{"formula": "N at the Σ3 (111)[1-10] symmetric tilt grain boundary in bcc W", "case": "interstitial, 5.75 solute atoms per nm²", "xc": "PBEsol with spin–orbit coupling + Landauer transport", "remark": "the same calculation in r2SCAN missed its lab check on pure metals' clean boundaries; the functionals differ widely on the added resistance; may not be converged", "specific resistance added to the clean boundary's [fΩ m²]": 0.48, "specific resistance [fΩ m²]": 1.92, "mean electron reflection probability [%]": 60.3, "Landauer conductance per area [×10¹⁵ S/m²]": 0.3142}